Formula & Symmetry & System & Theory & Remark & Result \\
\hline
bare wurtzite ZnO(10-10) & - & reaction ZnCl2(THF)* + THF(g) → ZnCl2(THF)2* at a top Zn atom (originally bonded to 3 O), 1.34 nm² cell & HSE06-D3(BJ)//r2SCAN+rVV10 & not checked against measurements; a state may be metastable & reaction energy of the ligand's uptake -0.73 eV \\
amorphous In-Ga-Zn oxide (In:Ga:Zn = 1:3:2) & - & Zn atom (bonded to 4 O; 3.63 Å from the defect) at interstitial H (charge -1; as a hydroxyl; nearest metals Zn at 2.4 Å, In at 2.7 Å, In at 2.8 Å, Ga at 2.8 Å and Ga at 3.0 Å) & LAK on r2SCAN geometries & such values missed their lab check; a learned potential made the glass; it may ionize in a larger cell; metals trap two of the electrons, and in HSE06 such forms are almost never as stable as charge +1 & ⁶⁷Zn NMR quadrupolar coupling parameter C_Q 18.0 MHz \\
elemental silicon (Si) & Fd-3m & periodically ordered alloy containing 1 Te_Si per 16 Si lattice sites, electrically neutral F-43m cell of Si$_{15}$Te, shear loading along [11-2] on (111), fully relaxed apart from the imposed shear & r2SCAN meta-GGA & - & Cauchy shear stress at 38.5% shear strain 7.47 GPa; Cauchy shear stress at 42% shear strain 7.64 GPa; Cauchy shear stress at 45.5% shear strain 7.62 GPa \\
amorphous La2Si2O7 & - & reaction La-O + H2O → La-OH + H-O of one molecule with one La-O bond, at one 2.16 Å bond picked for a low transition state, with the attacked La bonded to 6 O, and the leaving O to 3 La at angles of 127° and 138° to the bond, in the product & r2SCAN+rVV10 & a learned potential made the glass; other bonds change too; the attacked bond doesn't fully break & atoms-in-molecules (AIM) charge on the La undergoing attack 2.23 e; Bader effective charge of the departing O atom -1.34 e; net Bader charge on the reacting molecule's O -1.33 e; transferred-H Bader charge 0.60 e \\